Computed values

Task: estimate the DFT-HSE06 result for lead zirconate titanate 50/50 (Pb₂ZrTiO₆) [Cm, No. 8] (-4.5% biaxial strain in the (010) plane).
Answer: computed minimum direct energy gap 3.171 eV, strain energy 45.40 meV/atom and half-trace of the in-plane stress tensor (compression negative) -12.61 GPa

Q: What does r2SCAN0 give for InSCl [P3m1]?
A: The computed minimum direct energy gap is 4.151 eV.